DFT results

[r²SCAN] amorphous InGaZnO4, O atom (bonded to 2 In and 1 Ga; 3.38 Å from the defect) at an O vacancy (charge 0; the missing O was bonded to 1 In and 3 Zn; nearest metals Zn at 1.7 Å, Zn at 1.9 Å, In at 2.0 Å, Zn at 2.5 Å and Ga at 3.5 Å) (remark: not checked against measurements; a learned potential made the glass; it may ionize in a larger cell; with the core hole its sign may differ): initial-state O 1s core-level shift (CLS) from the mean O binding energy in the defect-free film = -0.24 eV, initial-state chemical shift of the O 1s XPS binding energy from the same atom's defect-free value = -0.09 eV
[r2SCAN+rVV10 with PBEsol's Born charges and ε∞] perovskite SrZrO3 with 6 Ba for Sr in 8 formula units, one quasi-random cell, stress-free, space group P21/m, pseudocubic axes a ≤ b ≤ c, single domain at 0 K and fixed strain (remark: this method missed its lab check; its symmetry isn't settled): minimum principal static relative permittivity = 40.7, intermediate principal value of the static permittivity tensor = 49.0, static relative permittivity εr (maximum principal value) = 49.1
[r2SCAN ΔSCF on r2SCAN+rVV10 geometries] amorphous HfO2 with 6.7 OH per nm², surface Hf atom (bonded to 6 O, and to F of the adsorbate; 3.1 Å below the adsorbate-free surface's top heavy atom) beside reacted XeF2 (split into Xe (with no bond to the surface) and 2 × F (on Hf)), coverage 0.84 per nm² (remark: its lab check passed, but had no case like this; one small patch, and a learned potential made the glass; other products may be lower; less sure for a transition metal in a compound): Hf 4f7/2 chemical shift referenced to the substrate's own Hf 4f7/2 line = 0.19 eV, Hf 4f7/2 initial-state shift vs. the substrate line = -0.04 eV, core-hole screening contribution to the Hf 4f7/2 BE shift relative to the substrate signal = 0.23 eV
[ωB97M-V/SMD//B3LYP-D4] the aqueous cleavage of the Ge-O bond of GeCl2(OH)-OGeH3 (a cluster model of GeO2) by water, 3 further explicit waters, in pure water, associative path (remark: this method missed its lab check): Eel(INT3, adduct) − Eel(separated reactants) = -38.4 kJ/mol, electronic energy of the fourth transition structure (breaking of the Ge–O bond) measured from the reactants at infinite separation = -21.6 kJ/mol, electronic energy of the product complex relative to the isolated reactants = -32.5 kJ/mol
[harmonic transition-state theory on RPBE//rev-vdW-DF2] CH2C(CH2)NC* → CH2CCH2* + CN* on Ni/Si-terminated NiSi(111): log10(k1/s⁻¹), forward step, T = 200 °C = 7.2, log10(k1/s⁻¹), forward step, T = 300 °C = 8.4, log10(k1/s⁻¹), forward step, T = 400 °C = 9.2, log10 kb (s⁻¹ per site, unit coverages) at 300 °C = 0.1
[r2SCAN+rVV10//rev-vdW-DF2] loss of one H atom from adsorbed CH3NHCH to the Co(0001) surface, leaving CH3NHC* and H* (remark: the same calculation in rev-vdW-DF2 missed its lab check): activation energy from the adsorbed reactant = 0.26 eV
[LAK + Boltzmann transport with a constant relaxation time] CaPt5 in P6/mmm, r2SCAN structure (remark: the same calculation in r2SCAN missed its lab check on Hall coefficients for a constant mean free path; the mean Hall coefficient's sign depends on the scattering that is assumed): ordinary RH (B ∥ a, B → 0, 295 K) = 0.817 ×10⁻¹⁰ m³/C, initial slope dρ_H/dB of the ordinary Hall resistivity at 295 K for B ∥ c (negative if electron-like) = 2.09 ×10⁻¹⁰ m³/C, direction-averaged ordinary low-field Hall coefficient RH at 295 K (negative for electrons) = 1.24 ×10⁻¹⁰ m³/C
[HISS] a Ge vacancy near the interface of pseudomorphic Si0.75Ge0.25 on Si(001), 0.7 Å into the Si0.75Ge0.25 from interface 1, at a site bonded to 4 Si (remark: one site in one model; the defect moves or rebonds away from this site; a nearby site is lower; a lower state of another sort isn't counted; the same calculation in HSE06 missed its lab check): energy of the 0/-1 transition level relative to the valence-band edge of Si0.75Ge0.25 = 0.31 eV
[ωB97M(2)//PBE0-D3(BJ)] gas-phase reaction TiCl4 + H2S → TiCl3(SH) + HCl (remark: not checked against measurements): heat of reaction at 298 K (ΔH, negative if exothermic) = 51.7 kJ/mol
[B2GP-PLYP-D3(BJ)//ωB97X-D3(BJ)] gaseous Zn(CH2tBu)Cl, name: chloro(neopentyl)zinc (remark: not checked against measurements): ionization energy (adiabatic) = 9.27 eV, electron affinity (adiabatic) = 0.21 eV, VDE of the anion = 1.20 eV
[B3LYP-D4/C-PCM] second intermediate in the aqueous cleavage of the Si-N bond of Si(NH2)2(OH)-NHSiH3 (a cluster model of silicon nitride) by NH2OH (by its O), 3 further explicit waters, etchant at 1 mol/L, associative path; at this point: adduct: interatomic distance r(Si-N) for the bond to the departing group = 1.735 Å
[r2SCAN+rVV10] wurtzite-phase ZnO(0001) ALD starting surface with 5.6 bridging hydroxyls (OH) per nm², reaction O-H* + GaCl3 → O-GaCl2* + HCl (first ligand exchange), cell cross-section 1.08 nm² parallel to the surface (remark: the polar slab has an unscreened field; the saddle may be that of another motion): zero-point correction to the activation barrier (from an intermediate) = -0.14 eV, ZPE correction to the transition state energy, referenced to the separated reactants = -0.06 eV